{"formula": "6R-calcium digermanide", "sg": "#166", "xc": "PET-OMat-S (machine-learned potential)", "G_VRH [GPa]": 35.03, "VRH Young's modulus [GPa]": 84.75, "C11 [GPa]": 101.6, "C12 [GPa]": 26.15, "C13 [GPa]": 26.21, "C33 [GPa]": 80.26}
{"formula": "tetragonal As2 In6 P3 Sb1", "sg": "#115", "xc": "DFT-PBEsol", "remark": "doubtful", "G_VRH [GPa]": 24.97, "VRH Young's modulus [GPa]": 65.51, "C11 [GPa]": 91.18, "C12 [GPa]": 37.42, "C13 [GPa]": 45.60, "C33 [GPa]": 81.82}